DFT results

According to r2SCAN+D4, Ac₂MgO₄ (#139) has a mean atomic volume of 14.6 Å3/atom. According to r²SCAN, Mo₂Ta₂W₃ (#166) has a lattice parameter along the a axis of 4.508 angstrom, a length of lattice vector c of 19.44 angstrom, a ρ of 16.09 g/cm^3, an average nearest-neighbor distance of 2.742 angstrom and a closest atom–atom distance of 2.735 angstrom. According to r²SCAN, Cd₂HgSe₂Te (010) (#44) (11.1 Å film) has a valence band maximum below the vacuum level of 5.53 eV. At the r²SCAN level, Nb substituting for Ti in TiCoSi (P-62m) (1 in 9) shows a substitution energy of 0.49 eV. According to WC, BaSrZn2O4 (Amm2) (remark: doubtful: the cell and its end members may not have kept one structure) has an enthalpy of mixing ΔH_mix from the Cmcm end members BaZnO₂ and SrZnO₂ of 9.358 meV atom⁻¹. At the HSE level, ordered Ta₀.₅Nb₀.₅W (#216) shows a DOS within ~0.4 eV of E_F of 0.608 states/eV per atom. According to GGA-PBEsol, the point defect As_Si (13-fold site) in Si₄Zr₅ (#193) (1 in 16) has a substitution energy of -0.73 eV. According to GGA-PBEsol, Sc4Li2AlGa3 (Amm2) has a calculated bandgap energy of 0.00 eV. At the PET-OMat-S (machine-learned potential) level, BaLaNiO₆Ru (100) (#82) (8.3 Å film) shows a specific surface energy of 0.92 J/m^2. According to DFT-LDA, YF3 (P-3c1) (remark: doubtful: it includes the strain energy of another functional's geometry) has a formation energy of -4.43 eV/atom. In experiments on YF3 (Pnma), the formation enthalpy is -1718.8 kJ/mol (298 K). According to r²SCAN, MnRuScSi₂ (#119) has a DOS within ~0.4 eV of E_F of 0.366 states/eV per atom, a degree of spin polarisation around E_F of 14.94 %, a Voigt–Reuss–Hill shear modulus of 77.19 GPa, an E_VRH of 198.2 GPa, a C11 of 229.1 GPa and a C12 of 118.6 GPa. At the GGA-PBEsol level, the point defect P_Te in titanium(II) telluride (#62) (1 in 16) shows a DOS within ~0.4 eV of E_F of 0.746 states/eV per atom. At the r2SCAN+SOC level, the (100) surface of RhAu3Cu4 (C2/m) (10.0 Å film) (remark: doubtful: it includes the strain energy of another functional's geometry) shows a specific surface energy of 1.60 J/m^2. According to r2SCAN+D3(BJ), Ba₂Bi₂O₂Te₃ (010) (#12) (6.5 Å film) has a specific surface energy of 0.77 J/m^2. According to r²SCAN, Al₆As₂NP₃ (#6) has a formation energy of -0.69 eV/atom. According to GGA-PBEsol, Cu₄PdPt₄ (#139) has a mean atomic volume of 13.5 Å3/atom. According to HSE, CsNbSeTe₃Tl₂ (#8) has a ρ of 5.735 g/cm^3, an average nearest-neighbor distance of 2.849 angstrom, a lattice parameter along the a axis of 9.260 angstrom, a lattice constant b of 12.17 angstrom, a length of lattice vector c of 7.225 angstrom and a β (conventional cell) of 128.8 °. At the HSE level, the point defect Pbᵢ[0] in CaPb₄S₅ (#87) (30-atom cell, from the pure elements) (remark: doubtful: it includes the strain energy of another functional's geometry) shows a formation enthalpy of 3.11 eV. At the r2SCAN+SOC level, HfSi₃Ta₄ (101) (#140) (11.3 Å film) (remark: doubtful: it includes the strain energy of another functional's geometry) shows a specific surface energy of 2.09 J/m^2. According to PET-OMat-S (machine-learned potential), Hf₃N₄Nb (112̄0) (#166) (4.7 Å film) has a specific surface energy of 2.30 J/m^2. According to GGA-PBEsol, the (001) surface of LiO2 (Pa-3) (4.8 Å film) has a WF of 5.38 eV. According to EAM (force field), Al₃Cu₂ (112̄0) (#164) (6.1 Å film) has a specific surface energy of 1.10 J/m^2. According to r²SCAN, Y4SeS3Te2 (C2) has a polycrystalline transverse sound velocity of 2.404 km/s and a Debye temperature from elastic constants of 254.6 K. According to MACE-MPA-0 (machine-learned potential), ordered LaRuSn₀.₂₅Ge₀.₂₅Si₀.₅ (#107) has a mean atomic volume of 22.7 Å3/atom.